Computed values

the NbMo7(101) surface (P4/mmm) (top layer half a layer of NbMo, then 2 Mo) was studied in r²SCAN, where its surface energy equals 3.30 J/m².

the Magnéli phase V8O15(1-10) surface (top layer half a layer of O, then half a layer of V, 2 O, V, half a layer of O and O) was studied in r²SCAN, where its moment within spheres of topmost atoms (V) equals 0.52 μB.

Within r2SCAN with HSE06 band edges, interstitial Fe in cubic Sc2O3 (Ia-3) (in the growth that favours it most) (remark: further charges may be stable) is found to have a formation energy with Fermi level in mid gap of 2.87 eV.

Within r2SCAN+rVV10, Ag(NO3)2 (P2_1/c) is found to have a layer net moment of 1 μB per formula unit, a layer thickness between outermost nuclei of 4.13 Å, a layer spacing in the crystal of 4.16 Å and a shortest contact between layers of 2.73 Å.